Ag₆InAl (R3̄), neutral interstitial indium, 32-atom cell, from the pure elements by PET-OMat-S (machine-learned potential) -> ΔE_f -0.07 eV
Y₄AsSe₃ (Pm3̄m), tellurium at the selenium position, 1 in 12 by N12 -> average DOS within approximately ±0.4 eV of the Fermi level 0.458 states/eV per atom
Cu₅Si (P6̄2m), neutral missing copper atom (next to 10 Cu and 2 Si), 36-atom cell, Si-rich by PET-MAD-S 1.6 (machine-learned potential) -> ΔE_f 0.83 eV
MgRh₂In (Fm3̄m), silver at the rhodium position, 1 in 16 by PBEsol -> ΔE_sub 0.46 eV
CaIn₂O₄ (Cmcm), neutral missing calcium atom, 28-atom cell, from the pure elements by PBEsol -> ΔE_f 9.29 eV
Ce2N2Se (P-3m1), (10-11) surface, 12.1 Å film by HSE06 -> mean nearest-neighbour distance 2.332 Å, slab thickness between the outermost nuclei 10.85 Å, minimum atomic pair distance r_min 2.026 Å
KCuF3 (Pm-3m), neutral F vacancy, 40-atom cell, from the pure elements by r2SCAN -> ΔE_f 3.21 eV
TaFeAs (Pnma), neutral missing iron atom, 24-atom cell by MS1 -> average DOS within approximately ±0.4 eV of the Fermi level 0.544 states/eV per atom
Mg2HgHf3Ti3Ag3 (Cmm2) by r2SCAN -> bulk elastic modulus 95 GPa
Pt2STe3 (C2/m), sheet, 1 layer by r2SCAN+D3(BJ)-ATM+SOC (remark: doubtful: it includes the strain energy of another functional's geometry) -> formation energy from the elements -0.31 eV per atom
V₂MoSe₆ (C2/m) by rVV10 -> cell volume per atom 21.0 Å³/atom
MnCr2S4 (P-1), neutral S vacancy (4-fold site), 28-atom cell by LDA (remark: doubtful) -> total spin magnetic moment of the cell 0.108 Bohr magnetons, largest on-site spin moment 3.481 Bohr magnetons